DFT results

At the SOGGA level, ErSeF in P4/nmm, No. 129 shows an average DOS within approximately ±0.2 eV of the Fermi level of 2.282 states/eV per atom, a spin polarization around the Fermi energy of -87.46 % and a maximum site-projected spin moment of 2.660 Bohr magnetons.